DFT results

compound, symmetry, case, method, remark, quadrupolar coupling constant of ⁹¹Zr [MHz]
monoclinic ZrO₂, "P2₁/c, no. 14", "Zr-site Si neighboring Zr-site Ge (Si_Zr–Ge_Zr), charge +1, spin 1/2, about C1 symmetry, nucleus: Zr with 7 O at 2.04 to 2.27 Å, 2.25 Å from the atom with the most spin", PBEsol on HSE06 geometries, "the sign means little, as η is near 1", 18.6